We ran r2SCAN+rVV10 on Te2Se in C2 (remark: doubtful: it includes the strain energy of another functional's geometry) and found that its mixing energy relative to Se and Te in the P3121 structure is -18.48 meV per atom.